When ordered CuGaSe$_{1.5}$S$_{0.5}$ in C2 is calculated with DFT (PBEsol), the ΔH$_{f}$ is -0.50 eV per atom.